Computed values

According to HSE, the H-C pair (Hᵢ–Cᵢ) in 4H-silicon carbide (No. 186) (4H polytype, charge 0, spin 1/2, about Cs symmetry, nucleus: C with 4 Si at 1.88 to 1.91 Å, 3.01 Å from the atom with the most spin, mean of 2 alike) has a carbon-13 contact hyperfine coupling of 18.1 MHz, an axial component b of the carbon-13 hyperfine tensor (A∥ = a + 2b) of 1.78 MHz, a Voronoi spin population of the atom of 0.017 electrons, a net s-electron spin within the atom's projector augmented-wave sphere of 0.003 electrons and a l = 1 component of the spin population in the atom's PAW sphere of 0.008 electrons.